Computed values

## V_O near the orthorhombic Hf0.5Zr0.5O2(100)/amorphous SiO2 interface, 0.3 Å into the orthorhombic Hf0.5Zr0.5O2 from interface 2, at a site bonded to 1 Hf + 1 Si + 1 Zr
DFT-r2SCAN results
remark: one site in one model; a metastable level in HSE06; the defect moves or rebonds away from this site; the same calculation in HSE06 missed its lab check
defect charge transition energy (+2/+1) above the valence band edge of orthorhombic Hf0.5Zr0.5O2: 3.66 eV
defect charge transition energy (+1/0) above the valence band edge of orthorhombic Hf0.5Zr0.5O2: 2.43 eV